formula, space group, theory, result
MgTiCl₆, No. 147, PBEsol+DMFT, largest long-lived d-shell local moment in the paramagnetic state 0.000 Bohr magnetons; maximum short-time (τ = 0) d-shell moment 1.322 Bohr magnetons
Co₂AgAl, No. 123, PBEsol+DMFT, largest long-lived d-shell local moment in the paramagnetic state 0.885 Bohr magnetons; maximum short-time (τ = 0) d-shell moment 1.568 Bohr magnetons; effective mass enhancement 2.704